Computed values

Q: What does r²SCAN+rVV10 give for C11H13ClN2O (space group #2)?
A: The gap slope with pressure is -124 meV/GPa, the calculated gap slope with log volume is 1.69 eV, the calculated least direct gap slope with log volume is 1.67 eV and the hydrostatic bulk modulus is 13.6 GPa.

Q: What does r²SCAN+U+rVV10 give for Tl3CoCl6 (space group #36)?
A: The states at Fermi level with spin-orbit coupling is 0.46 per eV per atom.

Q: What does DFT-r2SCAN give for SrMgAg2Ga (space group #44)?
A: The reflectance (450 nm) is 63 %, the reflectance (550 nm) is 71 %, the reflectance (633 nm) is 74 % and the reflectance (650 nm) is 75 %.

Q: What does DFT-r2SCAN give for Y4InN2S (space group #187)?
A: The reflectance (450 nm) is 37 %, the reflectance (550 nm) is 37 %, the reflectance (633 nm) is 38 % and the reflectance (650 nm) is 39 %.

Task: estimate the r²SCAN+rVV10 result for C9H17NO4 (space group #4).
Answer: distance to the next valence band 0.01 eV

Task: estimate the r²SCAN+rVV10 result for Cs2SbBr5 (space group I4mm).
Answer: formation energy -1.41 eV/atom
Experiment gives Cs2SbBr5 (phase not stated) a formation enthalpy of -264.5 kcal/mol (298 K).

Task: estimate the DFT-r2SCAN result for SmAuAs2 (space group #64).
Answer: interband ε2 (0.5 eV) 13, interband ε2 (0.75 eV) 11, interband ε2 (1 eV) 13, interband ε2 (1.25 eV) 18, interband ε2 (1.5 eV) 22 and interband ε2 (2 eV) 20

Q: What does DFT-r2SCAN give for Ba2Sr3InAl5 (space group P-6m2)?
A: The reflectance (450 nm) is 48 %, the reflectance (550 nm) is 50 %, the reflectance (633 nm) is 49 % and the reflectance (650 nm) is 50 %.

Q: What does r²SCAN shifted to the HSE06 gap give for Rb6MgF8 (space group #225)?
A: The onset of direct absorption at 10 per μm is 9.24 eV, the direct absorption at 589 nm is 0.00 per μm and the efficiency of an ideal solar cell 0.5 μm thick by direct absorption is 0.0 %.

Task: estimate the r²SCAN+U result for Tl2PbNp3O12 (space group #12).
Answer: field gradient Vzz (Tl) -9.18 ×10²¹ V/m², field gradient's asymmetry (Tl) 0.63, field gradient Vzz (Pb) -12.8 ×10²¹ V/m² and field gradient's asymmetry (Pb) 0.74

Q: What does DFT-r2SCAN give for Ba2Au4GaSi3 (space group P-4m2)?
A: The permittivity at 633 nm (ε1) is -4.0 and the permittivity at 633 nm (ε2) is 14.

Q: What does r²SCAN+rVV10 give for Cs2BaIn2Br6 (space group #12)?
A: The formation energy is -1.62 eV/atom.

Q: What does DFT-r2SCAN give for CaIr3Si2 (space group #191)?
A: The formation energy is -0.85 eV/atom.

Task: estimate the DFT-HSE06 result for Rb2K2PuO6 (space group C2/m).
Answer: calculated band gap 2.66 eV

Q: What does DFT-r2SCAN give for Pd2Cu2AgAu2 (space group #12)?
A: The bulk modulus is 155 GPa.

Task: estimate the r²SCAN+rVV10 result for Sb4O6I (space group #12) (remark: elastically unstable).
Answer: elastic constant (C11) 58.0 GPa, elastic constant (C12) 10.1 GPa, elastic constant (C13) 16.1 GPa, elastic constant (C22) 153 GPa, elastic constant (C23) 11.5 GPa and elastic constant (C33) 45.4 GPa